Calculated properties

Q: What does r2SCAN+rVV10 give for Sc- and V-codoped o-HfO2 (Pca2₁), Sc at 6.25% and V at 6.25% of the cation sublattice (fully relaxed Hf28Sc2V2O64 supercell, one special quasi-random structure) (remark: not checked against measurements)?
A: The mean optical dielectric constant is 4.99.

Q: What does G0W0@r2SCAN + r2SCAN relaxation energies give for Pb on Al's site in YAl3N4 (space group Cm) (an ordered alloy, on the 2a site with 4 N neighbours at a mean 1.96 Å) (remark: spin-orbit coupling matters here, and is left out; a charge may not be stable; the host's gap may be too narrow; not converged with the cell's size; not checked against measurements)?
A: The trap level E_t − E_v (+1/0) is 2.02 eV, the trap level E_t − E_v (0/-1) is 1.99 eV and the trap level E_t − E_v (-1/-2) is 3.77 eV.